DFT (r2SCAN) predicts that an O atom (bonded to 1 In, 1 Ga and 1 Zn; 3.38 Å from the defect) at interstitial H (charge -1; as a hydroxyl; nearest metals Ga at 2.4 Å, Zn at 2.5 Å, Zn at 2.9 Å, Zn at 2.9 Å and Ga at 3.1 Å) in melt-quenched amorphous InGaZnO4 (quench rate 3 K/ps) (remark: such values missed their lab check; a learned potential made the glass; metals trap two of the electrons, and in HSE06 such forms are almost never as stable as charge +1) has a ¹⁷O quadrupole coupling C_Q (eQV_zz/h) of 4.55 MHz and an EFG asymmetry parameter η of 0.39. rev-vdW-DF2 gives the reaction SiI3N(CH3)2* → SiI2N(CH3)2* + I* on Si-terminated TiSi(210) (axes b < c < a) (remark: this method missed its lab check) a barrier height from the adsorbed reactant to the transition state of 0.09 eV and an ETS relative to the gas-phase reactant of -1.28 eV. HSE06-D3(BJ)//r²SCAN+rVV10 predicts that the reaction MoCl5 → MoCl4* + Cl* at a full inhibitor layer of butylphosphonic acid (bound by BuPO3H2 + OH* → PC4H10O3* + H2O; 5.4 per nm²), less one molecule per cell, on amorphous Al2O3 film surface with an areal OH density of 7.2/nm² (cell footprint 1.11 nm²) (remark: not checked against measurements; an unconfirmed saddle; one patch of a glass that a learned potential made; the reference layer relaxed to a lower form; the slab has a lower form) has a transition-state energy referenced to the reactants at infinite separation of 0.62 eV, an activation energy from the adsorbed state of 2.19 eV and a ΔETS, inhibited minus uninhibited surface, each at its best site of 2.58 eV. r²SCAN + Landauer transport gives the asymmetric 26.5° grain boundary (7 -12 4)/(-13 -6 2) (Σ19) in CsCl-type NiAl (remark: this method missed its lab check on pure metals' clean boundaries; a form of nearly equal energy has another resistance) an ASR (area-specific resistance) of 0.457 fΩ m², a R̄ (incident from (7 -12 4) grain) of 32.7 %, a R̄ (incident from (-13 -6 2) grain) of 31.3 % and a Landauer–Büttiker conductance per unit area of 0.7005 ×10¹⁵ S/m².